Computed values

At the DFT-PBEsol level, the (001) surface of TiCu4 [Pnma] (19.2 Å film) shows an average DOS within approximately ±0.2 eV of the Fermi level of 0.509 states/eV per atom.
At the r2SCAN+SOC level, the (100) surface of tetragonal YRh$_3$P [I4mm] (7.9 Å thick layer) shows an average DOS within approximately ±0.2 eV of the Fermi level of 0.522 states/eV per atom.
At the DFT-HSE06 level, the (001) surface of Ti6AuGa5 [Immm] (5.9 Å film) shows an average DOS within approximately ±0.2 eV of the Fermi level of 0.523 states/eV per atom.
At the rMS-RPBEl level, the (110) surface of cubic TiFeCuAl [F$\bar{4}$3m] (8.3 Å thick layer) shows an average DOS within approximately ±0.2 eV of the Fermi level of 0.592 states/eV per atom, a spin polarization P close to the Fermi level of -5.44 % and a maximum atom-resolved spin moment of 1.549 Bohr magnetons.
According to DFT-r2SCAN, the (101) surface of tetragonal Ti$_3$TaMn$_2$ [P4/mmm] (11.3 Å thick layer) has an average DOS within approximately ±0.2 eV of the Fermi level of 0.790 states/eV per atom, a spin polarization P close to the Fermi level of -6.86 % and a maximum atom-resolved spin moment of 4.173 Bohr magnetons.
According to HISS, a film, in (010) orientation, of Hf$_5$TaC$_6$ (approximately 15 Å thick, {110} in cubic notation, with boron replacing the outermost carbon) has an average DOS within approximately ±0.2 eV of the Fermi level of 0.248 states/eV per atom.
According to SOGGA, hexagonal Y$_3$PdAl$_5$ [P$\bar{6}$2m] has an average DOS within approximately ±0.2 eV of the Fermi level of 0.320 states/eV per atom.
According to DFT-HSE06, the (010) surface of Y3GeTe2 [C2/m] (12.7 Å film) has an average DOS within approximately ±0.2 eV of the Fermi level of 0.437 states/eV per atom.
At the r2SCAN+rVV10 level, an atomically thin sheet of tetragonal FeCuO [P4/nmm] (layer number N = 1) (remark: not the ground state) shows an average DOS within approximately ±0.2 eV of the Fermi level of 0.573 states/eV per atom, a spin polarization P close to the Fermi level of -83.36 % and a maximum atom-resolved spin moment of 3.607 Bohr magnetons.
According to DFT-r2SCAN, rhombohedral V$_3$AgS$_6$ [R$\bar{3}$] has an average DOS within approximately ±0.2 eV of the Fermi level of 0.681 states/eV per atom.
According to HSE03, the (10-11) surface of MoPd4 [R-3m] (9.5 Å film) (remark: doubtful) has an average DOS within approximately ±0.2 eV of the Fermi level of 0.943 states/eV per atom.
According to DFT-PBEsol, the (110) surface of cubic Ti$_2$MoAu [Fm$\bar{3}$m] (6.7 Å thick layer) has an average DOS within approximately ±0.2 eV of the Fermi level of 1.000 states/eV per atom.